First-principles data

CaZrHf2O7 [C2], +1% biaxial strain parallel to (001); DFT-HSE06; computed lowest direct bandgap: 6.261 eV; E(ε) − E(0): 1.911 meV atom⁻¹; half-trace of the in-plane stress tensor (compression negative): 1.958 GPa